Calculated properties

crystal, space group, case, functional, remark, result
a-InGaZnO (In:Ga:Zn = 2:1:1), -, "O atom (bonded to 2 In and 1 Zn; 3.31 Å from the defect) at an O vacancy holding two H (charge 0; as two H on metals; the missing O was bonded to 1 In, 1 Ga and 2 Zn; nearest metals In at 1.9 Å, Ga at 2.0 Å, Zn at 2.1 Å, Zn at 2.2 Å and Zn at 3.6 Å)", LAK on r2SCAN geometries, such values missed their lab check; a learned potential made the glass, ¹⁷O NMR quadrupolar coupling parameter C_Q 4.06 MHz
In-Ga-O in the amorphous phase (In:Ga at. ratio 1:2), -, "O atom (neighbours Ga at 1.94 Å (which has 5 O), In at 2.20 Å (5 O), In at 2.23 Å (6 O); H at 1.81 Å; 1.81 Å from the defect) with the most spin in its sphere at an O vacancy holding two H (charge +1; as two H on metals; the missing O was bonded to 1 In and 2 Ga; nearest metals Ga at 1.8 Å, In at 2.4 Å, In at 3.1 Å, Ga at 3.3 Å and Ga at 3.4 Å)", LAK on r2SCAN geometries, a learned potential made the glass; this form is never the stable one in HSE06, isotropic hyperfine interaction constant of the ¹⁷O nucleus -125 MHz; ¹⁷O hyperfine tensor eigenvalue closest to zero -59.0 MHz; ¹⁷O hyperfine tensor eigenvalue of second-largest magnitude -61.0 MHz; largest-magnitude ¹⁷O A-tensor principal component -255 MHz
Al3Os2, I4/mmm, Al-on-Os antisite, DFT-r2SCAN, -, relaxation volume in a 245-site supercell 3.8 Å3; minimum interatomic distance between the defect atom and Al 2.68 Å; off-center displacement of the Al defect atom 0.15 Å; net atomic charge of the Al defect atom from Bader analysis 0.83 e
clean C54-TiSi2(001) slab, -, "F atom (bonded to C, and to Ti of the surface) of intact adsorbed CHF3, coverage 0.64 per nm²", PBEsol ΔSCF on r2SCAN+rVV10 geometries, "its lab check passed, but had no case like this; the thin slab distorts; the surface is metastable, as it has a lower form", binding energy Eb of the fluorine 1s level with respect to the Fermi energy after calibration to one experimental line 688.65 eV